formula & system & method & remark & result \\
\hline
free-standing (111) slab of monoclinic (P21/c) Hf$_{0.5}$Zr$_{0.5}$O$_{2}$ with 5 cation layers & Hf and Zr in alternate planes, with 4 H2O taken up on each face per 49 Å² cell & r²SCAN+rVV10 & not checked against measurements; sensitive to the arrangement of H & average bond length of 2-fold cation-coordinated OH at the termination with the higher vacuum level 2.15 Å; average Bader charge of OH bonded to 2 cations on the surface with the higher vacuum level -0.69 e; mean bond length of H$_{2}$O with 1 nearest-neighbour cation at the face of higher vacuum energy 2.41 Å; mean net charge per H$_{2}$O from Bader analysis (bound to 1 cation, higher-vacuum-level face) 0.01 e \\
unsupported (101) nanosheet comprising 8 cationic layers of orthorhombic Pca21-HfO$_{2}$ & polar axis c, with 3 HF taken up on each face per 36 Å² cell & r²SCAN+rVV10 & not checked against measurements; it may have no barrier to the lower form; only metastable & mean metal–OH distance for OH bonded to 2 metal atoms at the negative polar face 2.15 Å; Bader charge averaged over OH species bonded to 2 cations at the surface with negative bound charge -0.67 e \\
unsupported (011) nanosheet comprising 8 cationic layers of orthorhombic Pca21-ZrO$_{2}$ & polar axis c, with 3 HF taken up on each face per 38 Å² cell & r²SCAN+rVV10 & not checked against measurements & mean metal–OH distance for OH bonded to 2 metal atoms at the negative polar face 2.16 Å; Bader charge averaged over OH species bonded to 2 cations at the surface with negative bound charge -0.67 e; mean M–(μ_1-H$_{2}$O) distance on the P− side 2.30 Å; mean net charge from Bader analysis of H$_{2}$O with 1 cation neighbour on the polarisation's negative face 0.06 e \\
I41/amd TiO$_{2}$ (anatase) as a freestanding (100) slab 8 cation layers thick & 2×1 cell, with 2 H2O taken up on each face per 72 Å² cell & r²SCAN+rVV10 & not checked against measurements & mean surface M–(μ_2-OH) distance 2.01 Å; average Bader charge of surface OH bonded to 2 cations -0.62 e \\